Simulation summary

α-Al2O3, La-O pair (La_{Al}–O_{i}), charge +2, spin 1, about C1 symmetry, nucleus: La with 11 O at 2.11 to 3.06 Å, part of the defect, 4.18 Å from the atom with the most spin / DD-PBE0 on HSE06 geometries / net spin on the atom (in its Voronoi cell): 0.018 electrons
the reaction Ru(acac)3* → Ru(CH3C(O)CC(CH3)O)(acac)2* + H* on Al-terminated RuAl(100) precovered with 22.3 Ru per nm², 1.61 nm² cell, acac: acetylacetonate / RPBE//rev-vdW-DF2 (remark: the search may have missed a lower arrangement of the layer; it binds differently on the clean surface) / energy of the transition state less that on the clean surface, both relative to the gas: -4.08 eV
low-density a-InGaZnO4 (ρ = 5.24 g/cm³), O atom (neighbours Zn at 1.95 Å (which has 4 O), Zn at 2.06 Å (4 O), In at 2.13 Å (5 O), In at 2.26 Å (4 O); 3.2 Å from the defect) at an O vacancy holding one H (charge 0; as H on metal; the missing O was bonded to 2 In and 1 Ga; nearest metals Ga at 2.0 Å, In at 2.3 Å, In at 2.9 Å, Ga at 3.0 Å and In at 3.5 Å) / HSE06 on r2SCAN geometries (remark: not checked against measurements; a learned potential made the glass; it may ionize in a larger cell; this form is never the stable one in HSE06) / isotropic ¹⁷O hyperfine coupling: -119 MHz / principal ¹⁷O hyperfine value (smallest in size): -109 MHz / principal ¹⁷O hyperfine value (middle in size): -109 MHz / principal ¹⁷O hyperfine value (largest in size): -139 MHz
product complex of the gas-phase protolysis Ru(C2H5)Cp(CO)2 + HBr → Ru(C2H5)Br(CO)2 + CpH, spin multiplicity 1 / ωB97X-D3(BJ) / H-C distance (bond that the reaction forms): 1.10 Å / H-C Mayer bond order (bond that the reaction forms): 0.92
a-GeO2, reaction Ge-O + CH3OH → Ge-OCH3 + H-O of one molecule with one Ge-O bond, attack on the Ge of an GeO4 unit at one 1.77 Å bond chosen for a low saddle point, leaving O shared by 2 Ge with a bridging angle of 124° / r2SCAN on r2SCAN+rVV10 geometries (remark: the same calculation in r2SCAN+rVV10 missed its lab check on reaction energies; a learned potential made the glass) / reaction energy (from the free gas and the empty glass, negative if favourable): -0.33 eV
cubic Sc-Al compound ScAl in Pm-3m, cubic, free-standing 1.18 nm thick (100) film, 7 atomic layers thick, Al-terminated top and bottom, current in the [011] direction at 300 K / RPBE on rescaled r2SCAN geometries (remark: not checked against measurements) / ballistic conductance per width (Fermi level shifted by -0.2 eV): 7.58 G₀/nm / ballistic conductance per width (Fermi level shifted by -0.1 eV): 6.90 G₀/nm / ballistic conductance per width (Fermi level shifted by +0.1 eV): 5.94 G₀/nm / ballistic conductance per width (Fermi level shifted by +0.2 eV): 5.86 G₀/nm
MgO in Fm-3m, cleavage on the (111) plane, cut between atomic planes 1.21 Å apart, with O outermost on one side and Mg on the other / r2SCAN / largest atomic magnetic moment (at a rigid opening of 1.4 Å): 0.26 μB / largest atomic magnetic moment (at a rigid opening of 1.9 Å): 0.58 μB / largest atomic magnetic moment (at a rigid opening of 2.6 Å): 0.73 μB / largest atomic magnetic moment (at a rigid opening of 3.6 Å): 0.79 μB
α-quartz SiO2, F-Zr pair (F_{O}–Zr_{Si}), lowest-energy configuration for each charge state / DD-r2SCAN (remark: not checked against measurements) / transition level above valence band (+1/-1): 7.08 eV / pressure coefficient of the transition level's height above the valence band (+1/-1): 74 meV/GPa / pressure coefficient of the transition level's depth below the conduction band (+1/-1): 55 meV/GPa
orthorhombic MgZnO2 (magnesium zinc oxide) in Pmc21, orthorhombic, substitutional Ag on the Zn site (Ag_{Zn}), alloy with ordered site occupancies / r2SCAN (remark: the spin is unsure) / unpaired electrons (charge +1): 2 / unpaired electrons (charge 0): 1 / unpaired electrons (charge -1): 0.0 / local moment on the Ag atom (charge +1, in its PAW sphere): 0.54 μB / local moment on the Ag atom (charge 0, in its PAW sphere): 0.36 μB
single Cr atom adsorbed on Ag(111) / RPBE (remark: the same calculation in r2SCAN+rVV10 missed its lab check on metal adatoms) / adsorption energy from the free atom (negative if bound): -1.461 eV
the reaction cyclo[C(CHCH3)CHCHCHCH]* → cyclo[C(CHCH2)CHCHCHCH]* + H* on Al-terminated NiAl(100) / harmonic transition-state theory on rev-vdW-DF2 (remark: this method missed its lab check on barriers; the barrier may be too low, as DFT didn't follow the whole path) / log10 of the forward rate constant in s⁻¹ (200 °C): 4.4 / log10 of the forward rate constant in s⁻¹ (300 °C): 5.8 / log10 of the forward rate constant in s⁻¹ (400 °C): 6.8 / log10 of the backward rate constant in s⁻¹ (300 °C, per site at unit coverages): 1.6 / log10 of the reaction probability per collision from the gas (300 °C): 0.0
cubic La2O3, substitutional Cl on the O site (Cl_{O}) / r2SCAN / unpaired electrons (charge +1): 0.0 / unpaired electrons (charge 0): 1
zinc-blende InP in F-43m, In on P's site, charge +4 / r2SCAN / Bader charge of P (mean over 3 atoms 5.0 Å from the defect's centre): -0.80 e
reaction Zr(CH3CH(CH2)CH3)I3* → Zr(CH3C(CH2)CH3)I3* + H* on Al-terminated D023-ZrAl3(110) / harmonic transition-state theory on rev-vdW-DF2 (remark: this method missed its lab check on barriers; the barrier may be too low, as DFT didn't follow the whole path) / log10 of the forward rate constant in s⁻¹ (200 °C): 8.4 / log10 of the forward rate constant in s⁻¹ (300 °C): 9.2 / log10 of the forward rate constant in s⁻¹ (400 °C): 9.8 / log10 of the backward rate constant in s⁻¹ (300 °C, per site at unit coverages): 8.6
Si2Cl6 adsorbed on the clean Pt(111) surface, molecular adsorbate, areal density 0.94 nm⁻² / rev-vdW-DF2 (remark: the same calculation in r2SCAN+rVV10 missed its lab check; at best metastable, as a reacted form is lower in r2SCAN+rVV10) / adsorption energy (negative if bound): -0.67 eV
gas-phase ion-pair formation e⁻ + MnCp(CO)(SMe2) → MnCp(SMe2)⁻ (as loosely held pieces) + CO⁺ + e⁻ / ωB97M-V//ωB97X-D3(BJ) (remark: not checked against measurements) / thermochemical threshold energy at 0 K: 14.54 eV
monoclinic HfO2 in P21/c, Ta on Hf's site next to interstitial H, charge -1, spin 1/2, about C1 symmetry, nucleus: O with 2 Hf at 2.02 to 2.12 Å and 1 Ta at 2.07 Å, 2.07 Å from the atom with the most spin / HSE06 / net p spin on the atom (in its PAW sphere): 0.002 electrons
substrate-free HfO2 film with a thickness of 6 cation layers, cut parallel to the (100) plane of the polar Pca21 crystal, polar axis c, 1×2 cell, bare, doped with 1 La for Hf and 1 F for O per 51 Å² cell, dopants in the middle layers / r2SCAN+rVV10 (remark: not checked against measurements; the k-mesh can miss a band edge) / ionisation energy (face with the higher vacuum level): 7.67 eV / ionisation energy (face with the lower vacuum level): 7.55 eV / electron affinity (face with the higher vacuum level): 3.42 eV / electron affinity (face with the lower vacuum level): 3.30 eV / theoretical band gap (counting any surface states): 4.2 eV
HCO* → CH* + O* on Si-terminated ZrSi2(021) (c < a < b) / r2SCAN+rVV10//rev-vdW-DF2 (remark: the same calculation in rev-vdW-DF2 missed its lab check; no saddle was found on the path) / energy of the proposed path's top above the adsorbed reactant: 0.63 eV
H interstitial near the interfaces of a ZrO2/SiO2/Si(001) gate stack, 1.4 Å into the amorphous SiO2 from interface 2, the first interface of SiO2 with ZrO2, bonded to 1 O at charge +1, bonded to 3 Zr at charge -1, Fermi level at the VBM of Si, against H2 molecules / HSE06 (remark: one site in one model; its depth differs with its charge; not checked against measurements) / formation energy (charge -1): 1.59 eV
hydroxylated wurtzite ZnO(0001), with 5.6 bridging OH per nm², ordered monolayer of the aminosilane C16H37NSi (O-H* + R-SiMe2(NMe2) → O-SiMe2R* + HNMe2, R = dodecyl), 2.77 molecules per nm², 1 per cell / optB88-vdW on rev-vdW-DF2 geometries (remark: this kind of calculation missed its lab check; the polar slab has an unscreened field; such changes were mostly too negative) / change in work function on coating (the step in the vacuum level, with no band bending): 0.78 eV
amorphous In2O3, O atom (bonded to 3 In; 3.28 Å from the defect) at an O vacancy holding two H (charge +2; as one H on metal and a hydroxyl; the missing O was bonded to 3 In; nearest metals In at 2.2 Å, In at 2.3 Å, In at 2.4 Å, In at 3.2 Å and In at 3.2 Å) / HSE06 on r2SCAN geometries (remark: such values missed their lab check; a learned potential made the glass) / quadrupole coupling C_Q of ¹⁷O: 3.09 MHz
the reaction HCOOH* → HCO* + OH* on Mo(110) precovered with 2.7 CH2CHCH2 per nm², 1.12 nm² cell / optB88-vdW//rev-vdW-DF2 (remark: the same calculation in rev-vdW-DF2 missed its lab check on clean surfaces' barriers; any barrier to entering the layer is left out) / energy of the transition state relative to the gas-phase reactant: -1.28 eV
m-HfO2(001) on a-SiO2, Hf atom (bonded to 6 O at 2.04 to 2.31 Å; 2.0 Å from the defect's centre; 3.9 Å into the monoclinic HfO2 from the interface) at an O vacancy (charge -2; 2.5 Å into the monoclinic HfO2 from the interface) in a stack / HSE06 ΔSCF (remark: atoms' shifts narrowly missed their lab check; one small model of the interface; the frozen core made Hf's shifts 21% too large in test molecules) / core-level Hf 4f binding-energy shift (relative to the mean line inside the monoclinic HfO2 without the defect): -2.42 eV